Q: What does PBEsol give for the (110) surface of RuFe2Ni3 (P4/mmm) (3.5 Å film)?
A: The DOS within ~0.2 eV of EF is 1.286 states/eV per atom, the DOS spin polarization near EF is -38.31 % and the maximum local spin moment is 2.892 Bohr magnetons.

Q: What does PET-OMat-S (machine-learned potential) give for the neutral Sb self-interstitial (Sb_i) in aluminum antimonide (Cmc2_1) (in-plane strain: +1.2% biaxial, plane: (11-20), cell size: 32 atoms, μ_Al at the Al-rich limit)?
A: The E_f is 2.62 eV.

Task: estimate the rev-vdW-DF2 result for a sheet of InI (Cmcm) (3 layers).
Answer: average nearest-neighbour interatomic distance 3.241 angstrom, geometric thickness (center to center of the outermost atoms) 16.46 angstrom and mean spacing of neighbouring layers 6.365 angstrom

Task: estimate the optB88-vdW result for NbTiO4 (Pc).
Answer: DOS within ~0.4 eV of EF 0.514 states/eV per atom